Simulation summary

Q: What does r²SCAN give for cubic Na9 P1 Te3 (Pm-3m)?
A: The incompressibility is 22 GPa.

Q: What does HSE06 give for ScBN2 (P3m1)?
A: The calculated lowest direct band-gap energy E_dir is 3.214 eV and the directionally averaged hole effective mass (harmonic mean) is 1.062 m0.